First-principles data

With HSE06, we obtain for interstitial H near the interface of nitrided SiO2 on 4H-SiC(11-20) (5.3 Å into the 4H-SiC from interface 2, bonded to 1 C + 1 Si at charge +1, bonded to 4 Si at charge -1) (remark: one site in one model; a metastable level; this method missed its lab check) a thermodynamic charge-state transition energy (+1/0) measured from the valence band top of 4H-SiC of 2.42 eV, an ε(+1/0) relative to the conduction band minimum of 4H-SiC, measured downward of 0.71 eV, a (+1/0) charge transition level above the a-SiO2 VBM of 5.02 eV and a depth of the (+1/0) defect level below the conduction band edge of amorphous SiO2 of 2.45 eV.